First-principles data

CsCuS4 (space group P212121, No. 19) by hybrid DFT (HSE06) → computed E_gap 2.85 eV
1:2 ordered perovskite Ba3MgNb2O9, neutral vacant O site (VO) by DFT (r2SCAN) → ΔM_tot per vacancy 0.00 μB
Ca5MgO6(131) surface (space group C2/m, No. 12) by r2SCAN+rVV10 → specific surface energy 0.93 J/m^2
Gd2W4O15 (space group P21/c), interstitial Al by DFT (r2SCAN) (remark: with the framework broken) → binding energy for single-Al insertion -0.02 eV
Cu5Sn7 (space group I4mm, No. 107) by r2SCAN+rVV10 → net spin moment 0.00 μ_B/atom
CrGe(110) surface (space group P213, No. 198) by DFT (r2SCAN) → workfunction 4.69 eV
Ga2SnTe(110) surface (space group I-42d, No. 122) by r2SCAN+rVV10 → ionization energy 4.64 eV
KNaSe2O7 (space group P-1, No. 2) by DFT (r2SCAN) → average volume per atom 15.1 A^3/atom